DFT results

PET-OMat-S (machine-learned potential) gives VW4Ge3Si7 in Cm (-2.4% biaxial strain in the (100) plane) an elastic strain energy of 24.58 meV/atom and an average in-plane stress (σ_xx + σ_yy)/2 (tensile > 0) of -12.29 GPa.